First-principles data

Calculations on substitutional Ru on the Cu site in Cu2SrO3 [Cmmm, no. 65] (substitution level 1/12) with HSE06 hybrid DFT (remark: doubtful) yield an energy of substitution of -5.0 eV.
With MEAM (force field), we obtain for NiFe5 [P-1, no. 2] a G_VRH of 69.99 GPa, a Young's modulus (Voigt–Reuss–Hill average) of 185.0 GPa, a ν (Hill average) of 0.321, a polycrystalline longitudinal sound velocity of 5.767 km/s, a shear sound speed (polycrystalline) of 2.958 km/s and a Debye temperature from elastic constants of 434.6 K.
Calculations on the (110) facet of Al2CO [I-42d, no. 122] (film thickness 7.8 Å) with HSEsol (remark: doubtful: it includes the strain energy of another functional's geometry) yield an E_surf of 2.1 J m-2.
With r2SCAN meta-GGA, we obtain for a neutral Zn-site vacancy (next to 1 S and 3 Se) in Zn2Cd5S6Se [R3m, no. 160] (42-atom host supercell, chemical potentials taken from the elemental phases) a formation enthalpy of 4.1 eV.
Calculations on substitutional P on the C site (site 2 of 4) in ordered Si1.5Sn0.5C [P3m1, no. 156] (substitution level 1/12) with SCAN (remark: doubtful: it includes the strain energy of another functional's geometry) yield an energy of substitution of -1.2 eV.
Calculations on the (110) facet of Y3CTe [Cmcm, no. 63] (film thickness 14.6 Å) with r2SCAN+SOC yield a vacuum work function of 3.0 eV.
With r2SCAN+rVV10+SOC, we obtain for substitutional P on the As site (next to 3 As, 2 Mo and 1 V) in MoVAs4 [Cm, no. 8] (substitution level 1/24) an electronic DOS in a window of about ±0.4 eV centered on the Fermi energy of 0.424 states/eV per atom.
Calculations on Pd4Cu5 [I4/mmm] with DFT (PBEsol) yield a mean atomic volume of 13 Å^3/atom.
Calculations on a neutral Si-site vacancy in CoRuTa2Si2 [R-3m, no. 166] (24-atom host supercell, chemical potentials taken from the elemental phases) with DFT (PBEsol) yield a formation enthalpy of 2.0 eV.
Calculations on a neutral interstitial C atom in W5Nb11 [Pm-3m, no. 221] (32-atom supercell, W-rich conditions) with DFT (PBEsol) yield a formation enthalpy of -0.3 eV.
Calculations on neutral W on the Rh site (site 2 of 3) in Rh3W [C2/m, no. 12] (simulation box of 32 atoms) with r2SCAN meta-GGA yield a mean outward relaxation of the nearest neighbours around the defect of 0.005 angstrom and a maximum host-atom displacement of 0.058 angstrom.
With DFT (PBEsol), we obtain for SnMgS2 [Pmmm, no. 47] an electronic DOS in a window of about ±0.4 eV centered on the Fermi energy of 0.067 states/eV per atom.
With PET-MAD-S 1.6 (machine-learned potential), we obtain for the (100) facet of BiMgCs [P4/nmm, no. 129] (film thickness 10.0 Å) an E_surf of 0.4 J m-2.
Calculations on substitutional Hf on the Ta site (site 1 of 2) in NbTaTi2C2 [P3m1, no. 156] (with 12.5% hafnium) with r2SCAN meta-GGA yield an electronic DOS in a window of about ±0.4 eV centered on the Fermi energy of 0.690 states/eV per atom.
Calculations on the (110) facet of GaAuZr [Pnma, no. 62] (film thickness 5.2 Å) with r2SCAN meta-GGA yield an E_surf of 1.6 J m-2.
With r2SCAN meta-GGA, we obtain for substitutional S on the O site (next to 2 Ge and 1 Sn) in ordered Sn0.5Ge0.5O2 [Cmmm, no. 65] (substitution level 1/16) a computed largest spacing between adjacent energy levels near the Fermi level of 0.850 eV and a computed E_gap (HOMO-LUMO) of 0.850 eV.